Formula & Symmetry & Method & Remark & Mixing enthalpy with respect to I4/mcm KHF$_2$ and I4/mcm CsHF$_2$ [meV per atom] \\
\hline
KCsH$_2$F$_4$ & I422 & PBE+D3 & doubtful: the cell and its end members may not have kept one structure & 26.26 \\